First-principles data

1. ZnTe(110) [F-43m] grown on ScNiSb(110) [F-43m]: r2SCAN+rVV10 work of separation 1.71 J/m², shortest distance across 2.60 Å, interface dipole -0.00523 eV
2. PtTeS/ZrS2 van der Waals heterostructure: r2SCAN+rVV10 with HSE06 band edges electron barrier from the lower sheet into the upper -0.257 eV
3. W(110) bonded to Li3PO4(110): r2SCAN+rVV10 with HSE06 band edges electron barrier 4.31 eV
4. I4/mmm WSi2(101) on Pnma LaYO3(001): r2SCAN+rVV10 with HSE06 band edges (remark: this method failed a lab check: a barrier's change between two metals on one substrate) electron barrier 2.74 eV, hole barrier 3.62 eV
5. CdI2/GeSe van der Waals heterostructure: r2SCAN+rVV10 binding energy 13.9 meV/Å², spacing 3.54 Å, interface dipole -0.107 eV
6. a-SiO1.45N0.36 on a GaN substrate: r2SCAN with hybrid band edges (remark: a learned potential made the glass) hole barrier 0.627 eV
7. Gd3BiO3(100) [C2/m] grown on BaO(100) [Fm-3m]: r2SCAN+rVV10 work of separation 0.811 J/m², shortest distance across 2.19 Å, interface dipole 2.42 eV
8. La2O2S(0001) [P-3m1] grown on Y2Ge2O7(100) [P4_32_12]: r2SCAN+rVV10 work of separation 1.44 J/m², shortest distance across 1.74 Å, interface dipole -0.0913 eV
9. cubic Li3Tl (Fm-3m, cubic): r²SCAN formation energy -0.26 eV/atom
10. ZrOS(110) [P2_13] on top of Si(110) [Fd-3m]: r2SCAN+rVV10 with HSE06 band edges valence offset (film less substrate) -2.11 eV, conduction offset (film less substrate) 0.258 eV
11. ZrSe3(001) [P2_1/m] grown on AlInP2(001) [P-4m2] [zincblende (100)]: r2SCAN+rVV10 work of separation 0.307 J/m², shortest distance across 2.70 Å, interface dipole 0.262 eV
12. interface of GaSb0.3125As0.6875 with Al0.3125Ga0.6875As0.6875Sb0.3125 on a (001) GaAs substrate: HSE06 with spin–orbit coupling electron barrier from the first layer into the second 0.245 eV, hole barrier from the first layer into the second 0.146 eV, calculated first layer's gap 0.909 eV, calculated second layer's gap 1.30 eV